{"formula": "Ba2Ag3Au", "sg": "Fmmm", "xc": "r2SCAN", "absorption of a small sphere in water (400 to 700 nm) [μm²/μm³]": 32, "absorption of a small sphere in water (700 to 1350 nm) [μm²/μm³]": 8.2}